First-principles data

compound  symmetry  method  remark  enthalpy of formation [eV/atom]
Pb2AlBiO6  Fm-3m  MACE-MPA-0 (machine-learned potential)  -  -1.5
orthorhombic Ga3AlAsBi3  Pmm2  MACE-MPA-0 (machine-learned potential)  -  0.0
TiRu2Al  P4/mmm  BLYP  doubtful: it includes the strain energy of another functional's geometry  -0.7
monoclinic CdSnSi2O7  C2  GGA-PBEsol  -  -2.2
monoclinic ordered GeSe0.75Te0.25  Pm  rev-vdW-DF2  -  -0.2
Au8InSn2  C2/m  DFT-LDA  -  -0.1
monoclinic Ta5W3N6  C2/m  PET-OMat-S (machine-learned potential)  -  -0.6
tetragonal V3Ag2  I4/mmm  GGA-PBEsol  -  0.1
monoclinic K2PdHg2Cl8  C2/m  SCAN+rVV10  doubtful: it includes the strain energy of another functional's geometry  -1.2
trigonal GeP4S7  P-3m1  r²SCAN+rVV10  -  0.0
tetragonal Y2PdMn3Ga4  P-4m2  GGA-PBEsol  -  -0.3
BaIn  Pm-3m  PET-OMat-S (machine-learned potential)  -  -0.4